According to DFT-PBEsol, a neutral In-site vacancy (VIn) in a sheet of InSiTe₃ (calculated in a cell of 30 atoms) (remark: doubtful) has an electron work function of 5.38 eV.
According to r²SCAN+SOC, the (110) surface of ZrCd (space group P4/nmm) (8.7 Å film) has an electron work function of 3.70 eV.
According to DFT-r2SCAN, the (112̄0) surface of Sc₂Zr₃Zn₂ (space group R3m, rhombohedral) (9.5 Å slab) has an electron work function of 3.70 eV.
According to AM05, the (110) surface of Mg₃Y₄Ru₂ (space group P2/m, monoclinic) (13.6 Å slab) has an electron work function of 2.55 eV.
At the DFT-HSE06 level, the (100) surface of Nb₃MoCN₂ (space group Immm, orthorhombic) (10.9 Å slab) shows an electron work function of 3.29 eV.
According to DFT-r2SCAN, the (100) surface of V₄Fe₄Ir₅ (space group I4/m, tetragonal) (4.7 Å slab) (remark: doubtful) has an electron work function of 4.41 eV.
At the DFT-r2SCAN level, a neutral I-site vacancy (VI) in a sheet of Ca₂MnI₆ (calculated in a cell of 36 atoms) shows an electron work function of 3.23 eV.
At the DFT-PBEsol level, the (100) surface of Pd₃In₂As (space group Cmc2₁, orthorhombic) (5.8 Å slab) (remark: doubtful: the cells may differ in a second way, such as a distortion that only some of them made, so their differences needn't come from the stated change) shows an electron work function of 4.45 eV.
At the DFT-PBEsol level, the (010) surface of TaAu₅ (space group Amm2, orthorhombic) (7.0 Å slab) shows an electron work function of 4.92 eV.
At the r²SCAN+rVV10 level, a nanosheet of MnNiSTe (space group R3m, rhombohedral) (number of layers: 2) (remark: doubtful) shows an electron work function of 4.86 eV.
According to mTASK, the (110) surface of AgIn₄ (space group I4/m, tetragonal) (19.5 Å slab) (remark: doubtful: the cells may differ in a second way, such as a distortion that only some of them made, so their differences needn't come from the stated change) has an electron work function of 3.60 eV.
According to DFT-r2SCAN, the (110) surface of MgRuCoSi (space group F4̄3m, cubic) (12.3 Å slab) has an electron work function of 4.24 eV.
At the DFT-r2SCAN level, the (110) surface of TiNb (space group P4/nmm, tetragonal) (9.2 Å slab) shows an electron work function of 4.58 eV.
According to DFT-r2SCAN, the (11-20) surface of NiAgF2 (space group R-3m) (5.8 Å film) (remark: doubtful) has an electron work function of 4.14 eV.
At the TM level, the (001) surface of PdCu2 (space group I4/mmm) (8.9 Å film) shows an electron work function of 4.51 eV.
According to HSEsol, the (101̄0) surface of LaNi₂Ga (space group P6₃/mmc, hexagonal) (7.2 Å slab) has an electron work function of 3.31 eV.
According to DFT-HSE06, the (010) surface of MgY3Pd2CuAl2 (space group Amm2) (12.3 Å film) has an electron work function of 2.86 eV.
According to r²SCAN+D3(BJ), the (010) surface of Sc6Se2S3 (space group C2/m) (11.0 Å film) has an electron work function of 3.23 eV.
According to DFT-r2SCAN, the (0001) surface of NbGe2 (space group P6422) (13.5 Å film) has an electron work function of 4.29 eV.
At the r²SCAN+D3(BJ) level, the (100) surface of orthorhombic CaVO₃ (8.0 Å slab) shows an electron work function of 4.08 eV.
According to HSE12s, the (100) surface of Ti₂TaNi₂Al₅ (space group P4/mbm, tetragonal) (8.6 Å slab) has an electron work function of 4.02 eV.
According to DFT-HSE06, the (100) surface of Ca₃Ag₂Zn (space group Cmmm, orthorhombic) (5.1 Å slab) has an electron work function of 2.63 eV.
At the DFT-r2SCAN level, the (112̄0) surface of BaMg₂Zn₂Ge₂ (space group R3̄m, rhombohedral) (11.2 Å slab) shows an electron work function of 3.33 eV.
At the DFT-r2SCAN level, the (100) surface of CaMg₂Zn₉ (space group C2/m, monoclinic) (12.7 Å slab) shows an electron work function of 4.30 eV.